Simulation summary

Crystal; Symmetry; Case; Method; Remark; Electronic density of states near the Fermi level (within about 0.4 eV) [states/eV per atom]
HfIr2Zn intermetallic; Fm-3m, #225; Zn-site Ga, site fraction 1/8; vdW-DF3-opt2; doubtful; 0.426